First-principles data

When the (001) surface of ScTi3 (Pmmn) (20.9 Å film) is calculated with DFT-HSE06, the electronic DOS in a window of about ±0.2 eV centered on the Fermi energy is 0.755 states/eV per atom.

When Ir2AuSi2(101) surface (I4/mmm, tetragonal) (3.5 Å slab) is calculated with HISS+SOC (remark: doubtful), the electronic DOS in a window of about ±0.2 eV centered on the Fermi energy is 0.282 states/eV per atom.

We ran HSE12s on MgYbGa4(11-20) surface (P-6m2, hexagonal) (6.5 Å slab) and found that its electronic DOS in a window of about ±0.2 eV centered on the Fermi energy is 0.296 states/eV per atom.

When the (001) surface of MgAg3ZnGa (P21/m) (8.9 Å film) is calculated with DFT-r2SCAN, the electronic DOS in a window of about ±0.2 eV centered on the Fermi energy is 0.298 states/eV per atom.

We ran DFT-PBEsol on La5PSb4(100) surface (I4/mmm, tetragonal) (9.0 Å slab) and found that its electronic DOS in a window of about ±0.2 eV centered on the Fermi energy is 0.306 states/eV per atom.

We ran DFT-PBEsol on TaPd6Cu5(010) surface (Cmmm, orthorhombic) (11.8 Å slab) and found that its electronic DOS in a window of about ±0.2 eV centered on the Fermi energy is 0.328 states/eV per atom.

When Pd3Au3Cu2 (Immm, orthorhombic) is calculated with DFT-HSE06, the electronic DOS in a window of about ±0.2 eV centered on the Fermi energy is 0.178 states/eV per atom.

When TaW3(010) surface (Immm, orthorhombic) (6.7 Å slab) is calculated with HISS (remark: doubtful), the electronic DOS in a window of about ±0.2 eV centered on the Fermi energy is 0.668 states/eV per atom.